First-principles data

When CH3CH2OH* dissociation to CH3CHOH* + H* on CH3/Ru(0001) with 5.9 CH3 species/nm² (simulation cell of 1.02 nm² in the surface plane) is calculated with rev-vdW-DF2, the dTS(C-H), breaking bond is 1.54 Å, the imaginary frequency of the transition state (magnitude, rigid slab) is 911 cm-1, the q_Bader(ads) at the TS is -0.15 e and the zero-point energy contribution to the forward activation barrier is -0.15 eV.
When P incorporated on the Se sublattice in cubic zinc selenide (q = -1, n_def = 1 × 10²⁰ cm⁻³, no scattering by free carriers) is calculated with PBEsol (partly with r2SCAN force constants) + T-matrix and Boltzmann transport (remark: the same calculation in r2SCAN missed its lab check on dopants that give free carriers; the defect's scattering is probably a little low), the thermal conductivity (lattice part, 200 K) is 25.6 W/mK, the thermal conductivity (lattice part, 400 K) is 11.9 W/mK and the thermal conductivity (lattice part, 600 K) is 7.39 W/mK.
When intact adsorbed EtNH2 on clean NiAl(110) surface (at a coverage of 1.08/nm²) is calculated with r2SCAN on r2SCAN+rVV10 geometries, the Φ (with adsorbate) is 3.59 eV.
When the gas-phase ligand exchange ScCp2Cl + AlH3 → ScHCpCl + AlH2Cp is calculated with collision-limit rate theory on PW6B95-D3(BJ)//ωB97X-D3(BJ) (remark: not checked against measurements; no saddle was found, and the real rate may be far lower; the pair may be trapped as a complex), the upper-bound log₁₀[k∞(100 °C)/(cm³ molec⁻¹ s⁻¹)] is -25.9, the upper-bound log₁₀[k∞(200 °C)/(cm³ molec⁻¹ s⁻¹)] is -21.9, the upper-bound log₁₀[k∞(300 °C)/(cm³ molec⁻¹ s⁻¹)] is -19.3 and the upper-bound log₁₀[k∞(400 °C)/(cm³ molec⁻¹ s⁻¹)] is -17.5.
When the decomposition of surface-bound CH3CH(CH3)OH to surface-bound CH3CH(CH3)O and H on Rh(111) with 9.9 coadsorbed F atoms per nm² (simulation cell of 1.01 nm² in the surface plane) is calculated with harmonic transition-state theory on optB88-vdW//rev-vdW-DF2 (remark: the same calculation in rev-vdW-DF2 missed its lab check on clean surfaces' barriers; may be too fast, as any rise to the separated fragments isn't counted), the log10 of the rate constant of the forward reaction in s⁻¹ at 200 °C is -3.2, the log10 of the rate constant of the forward reaction in s⁻¹ at 300 °C is -0.2 and the log10 of the rate constant of the forward reaction in s⁻¹ at 400 °C is 2.0.
When the reaction SiCl3* → SiCl2* + Cl* (further dissociation; following Si2Cl6 → SiCl3* + SiCl3*; the grafted Si is bonded to one O of the surface; SiCl3 = trichlorosilyl) on bare (-111) surface of monoclinic HfO2 (1.31 nm² slab cell) is calculated with transition-state theory on rev-vdW-DF2//r2SCAN+rVV10 (remark: not checked against measurements), the log10 of the rate constant in s⁻¹ at 100 °C is 1.2, the log10 of the rate constant in s⁻¹ at 200 °C is 3.5, the log10 of the rate constant in s⁻¹ at 300 °C is 5.0 and the log10 of the rate constant in s⁻¹ at 400 °C is 6.0.
We ran PBEsol ΔSCF on r2SCAN+rVV10 geometries on a C atom (bonded to H and 2 C; one of 3 alike) of intact adsorbed MgCp2 on F/a-Al2O3 at 7.2 F atoms nm⁻² (at a coverage of 0.90/nm²) (remark: not checked against measurements; one small patch, and a learned potential made the glass; the surface is metastable, as it has a lower form; partly dissociated, with a bond stretched by over 18%; a bond of the surface opens) and found that its C 1s BE shift from Cp2Mg vapor (reference atom: C bonded to H, 2 C and Mg) is 0.67 eV.
We ran LAK on r2SCAN geometries on an In atom (bonded to 5 O at 2.07 to 2.26 Å) in amorphous ternary oxide containing indium and gallium in a mole ratio of 1 to 5 (pristine, quenched model 8) (remark: such values missed their lab check, which had only other elements; a learned potential made the glass) and found that its ¹¹⁵In C_Q is 194 MHz.
When an ordered monolayer of the amine C18H39N (R-NH2 → RNH2*, R = octadecyl) on bare CoSi2(111), ending in a Si-Co-Si trilayer (areal density 4.1 nm⁻², 2-molecule supercell) is calculated with BEEF-vdW on rev-vdW-DF2 geometries (remark: not checked against measurements), the work function of the bare surface is 5.37 eV.
When the recoil ejection of F from the surface of Si(111) with an on-top H monolayer (one per top Si) plus an additional 5.2 HF per nm² (8.741 eV primary knock-on atom F in the topmost position, 1 F–Si bond to the slab, directed along the normal toward vacuum, 1.15 nm² cell, 0 K, one simulation) is calculated with r2SCAN molecular dynamics, the vertical rise Δz of F at 5.89 fs is 0.54 Å, the vertical rise Δz of F at 12.63 fs is 1.06 Å, the vertical rise Δz of F at 20.68 fs is 1.58 Å, the vertical rise Δz of F at 29.68 fs is 2.05 Å, the vertical rise Δz of F at 41.68 fs is 2.56 Å and the vertical rise Δz of F at 55.18 fs is 3.03 Å.
We ran rev-vdW-DF2 on the band of the C-H stretch of CH3 bonded to N (one mode per cell) at the reacting site after the step N-Hf(NH2)(NEtMe)2* + NH3 → N-Hf(NH2)2(NEtMe)* + HNEtMe (earlier: Hf(NEtMe)4 binds at N-H and loses NEtMe as HNEtMe, then NH3 replaces the grafted group's NEtMe with NH2, releasing HNEtMe) on (0001) surface of β-Si3N4 bearing 6.0 NH2 and 6.0 NH per square nanometer (lateral cell size 1.5 nm²) (remark: the product may have lower forms) and found that its average interatomic distance in the bonds that stretch is 1.112 Å.
When the band of the umbrella of CH3 bonded to Al (2 modes per cell) at the reacting site before the step O-H* + O-AlMe2* → (O)2AlMe* + CH4 (earlier: AlMe3 monomer binds at O-H and loses Me as CH4) on OH-terminated amorphous InGaZnO4 (6.9 OH nm⁻²) (lateral cell size 1.2 nm²) is calculated with r2SCAN+rVV10 (remark: such values missed their lab check in r2SCAN+rVV10; one small patch, and a learned potential made the glass; noisy force constants), the harmonic freq. (intensity-weighted avg.) is 1189 cm-1 and the ν̃_harm with H replaced by ²H is 937 cm-1.
We ran rev-vdW-DF2 on the band of the Si-O stretch of OH bonded to Si (mixed with the bend of OH bonded to Si; motion of the slab's own bonds; the lower in wavenumber of 2 such; one mode per cell) at the reacting site before the step O-MoCl4* + H2O → O-MoCl3(OH)* + HCl (earlier: MoCl5 binds at O-H and loses Cl as HCl) on (101) surface of α-cristobalite SiO2 with 4.9 Q³ silanols/nm² (lateral cell size 1.6 nm²) and found that its average interatomic distance in the bonds that stretch is 1.642 Å.
We ran PW6B95-D3(BJ)//ωB97X-D3(BJ) on the reactant complex of the gas-phase ligand exchange Rh(EtCp)(chd) + Al(CH3)3 → Rh(CH3)(chd) + Al(EtCp)(CH3)2 (singlet; chd: 1,3-cyclohexadiene) (remark: not checked against measurements) and found that its enthalpy relative to the separated reactants at 298 K is -34.9 kJ mol⁻¹.
When a vacant Si site near the boundary between Al2O3 and a Si(001) substrate (1.8 Å into the Si from interface 2, the lower (001) face of Si against Al2O3, at a site bonded to 4 Si) is calculated with HSE (remark: one site in one model; a nearby site is lower; a lower state of another sort isn't counted; the defect moves or rebonds away from this site; includes a wider rearrangement of the stack; the carrier is trapped on other atoms nearby; this method missed its lab check), the defect level (0/-1) above EV of silicon is 1.11 eV, the trap level depth Ec − Et for the 0/-1 transition, relative to Ec of silicon is 0.02 eV, the (0/-1) charge transition level above the VBM of amorphous Al2O3 is 4.53 eV and the depth of the (0/-1) defect level below the conduction band edge of amorphous Al2O3 is 0.91 eV.
When an In atom (bonded to 6 O at 2.08 to 2.50 Å) in amorphous In-Ga-Zn-O (In:Ga:Zn = 2:1:3) (pristine, quenched model 6) is calculated with LAK on r2SCAN geometries (remark: such values missed their lab check, which had only other elements; a learned potential made the glass), the ¹¹⁵In C_Q is 161 MHz.
When NiCl2* + H* → NiCl* + HCl* over the Ni/Si-terminated (111) face of NiSi at an initial H coverage of 2.6 nm⁻² (simulation cell of 1.16 nm² in the surface plane) is calculated with rev-vdW-DF2 (remark: the layer rearranges into a higher form than its reference, and a lower one may exist; the barrier may be too low, as DFT didn't follow the whole path), the dTS(Ni-Cl), breaking bond is 2.36 Å, the length of the forming Cl-H bond in the transition state is 1.54 Å, the imaginary frequency of the transition state (magnitude, rigid slab) is 398 cm-1, the q_Bader(ads) at the TS is -0.79 e and the zero-point energy contribution to the forward activation barrier is -0.11 eV.
We ran r²SCAN on an In atom (neighbours O at 2.02, 2.08, 2.13, 2.14 and 2.27 Å; nearest metal Zn at 3.02 Å; 1.92 Å from the defect) at an O vacancy (charge +2; the missing O was bonded to 3 In; nearest metals In at 1.9 Å, In at 2.1 Å, In at 3.0 Å, In at 3.6 Å and In at 3.7 Å) in amorphous ternary oxide containing indium and zinc in a mole ratio of 5 to 1 (remark: such values missed their lab check, which had only other elements; a learned potential made the glass; includes a lasting rearrangement of the glass) and found that its ¹¹⁵In C_Q is -199 MHz and its asymmetry parameter of the nuclear quadrupole interaction is 0.52.
When a C atom (bonded to 3 H and Al; C-Al 1.98 Å) of intact adsorbed AlHMe2 on pristine iridium (111) substrate (at a coverage of 0.98/nm²) is calculated with PBEsol ΔSCF on r2SCAN+rVV10 geometries (remark: its lab check passed, but had no case like this; at best metastable, as a reacted form is lower), the C 1s binding energy (referenced to the Fermi level, calibrated to one measured line) is 283.06 eV.
When an Al atom (bonded to 4 N at 1.84 to 2.21 Å; 2.7 Å from the defect's centre; 0.8 Å into the Al0.25Ga0.75N from the interface at the Ga face (0001) of GaN) at an N vacancy (charge +3; 3.5 Å into the Al0.25Ga0.75N from the interface at the Ga face (0001) of GaN) in a stack of Al0.25Ga0.75N grown pseudomorphically on GaN(0001) is calculated with PBEsol ΔSCF on HSE06 geometries (remark: atoms' shifts narrowly missed their lab check; one small model of the interface; the alloy is an ordered stand-in; the frozen core made Al's shifts 12% off in test molecules), the Al 2p chemical shift relative to the same atom in the absence of the defect is 1.41 eV, the initial-state Al 2p binding energy shift relative to the same atom in the defect-free structure is 1.44 eV and the Al 2p ΔBE, final-state part (with defect minus without, same atom) is -0.03 eV.
When the aqueous cleavage of the Si-H bond of Si(SiH3)2F-H (a cluster model of silicon) by water (helped by H3PO4) (3 further explicit waters, etchant at 1 mol/L, associative path) is calculated with LC-ωPBE-D3(BJ)/SMD//B3LYP-D4 (remark: this method missed its lab check; the change with temperature is unreliable), the log10(k_Eyring/s⁻¹) per bond at 80 °C with 1 mol/L etchant is -1.6 and the log10(k_Eyring/s⁻¹) per bond at 160 °C with 1 mol/L etchant is -0.7.
We ran r2SCAN molecular dynamics on the recoil ejection of Cu from the surface of clean Cu(100) + 3.9 Cl/nm² (surface-normal outward recoil, Er = 5.417 eV, Cu with 8 Cu-Cu / 1 Cu-Cl bonds to the surface, 1.69 Å below the topmost atom, lateral cell 1.01 nm², 0 K, one trajectory) and found that its vertical rise Δz of Cu at 14.24 fs is 0.57 Å, its vertical rise Δz of Cu at 26.28 fs is 1.01 Å, its vertical rise Δz of Cu at 42.24 fs is 1.54 Å, its vertical rise Δz of Cu at 60.02 fs is 2.05 Å, its vertical rise Δz of Cu at 80.7 fs is 2.55 Å and its vertical rise Δz of Cu at 105.93 fs is 3.05 Å.
When an O atom (bonded to 2 Ga and 1 Zn at 1.78 to 2.02 Å) in amorphous ternary oxide containing gallium and zinc in a mole ratio of 2 to 1 (pristine, quenched model 7) is calculated with LAK on r2SCAN geometries (remark: such values missed their lab check; a learned potential made the glass), the ¹⁷O quadrupole coupling C_Q (eQV_zz/h) is 5.24 MHz.
We ran r2SCAN-D4/SMD//B3LYP-D4 with no outer waters and a literature proton hydration energy on the acid dissociation [Hg(C2H8N2)(H2O)3]²⁺ ⇌ [Hg(C2H8N2)(OH)(H2O)]⁺ + H2O + H⁺ in water (ligand, in any protonation state: ethylenediamine) (remark: the same calculation in ωB97M-V/SMD missed its lab check; the method's mean absolute error on like measurements is 4.0 log units) and found that its pKa (25 °C) is -0.2.